Formula & Space group & Method & Remark & E$_{form}$ [eV/atom] \\
\hline
In$_{2}$BaTe$_{4}$ & #97 & MACE-MPA-0 (machine-learned potential) & - & -0.8 \\
GaZnAl$_{4}$ & #123 & SevenNet-0 (machine-learned potential) & - & 0.0 \\
NiPtSi & #216 & hybrid DFT (HSE06) & doubtful: it includes the strain energy of another functional's geometry & -0.7 \\
Au$_{3}$ZnTa$_{4}$Zr$_{4}$ & #107 & DFT (r2SCAN) & - & -0.3 \\
CoCu$_{2}$SiS$_{4}$ & #121 & DFT (r2SCAN) & not the ground state & -0.6 \\
Sn$_{3}$Ge$_{2}$Si$_{7}$ & #8 & optPBE-vdW & doubtful: it includes the strain energy of another functional's geometry & 0.1 \\
ScZr3O & Pm-3m & DFT (r2SCAN) & - & -1.2 \\
PdNiCuGa & I-4m2 & hybrid DFT (HSE06) & - & -0.4 \\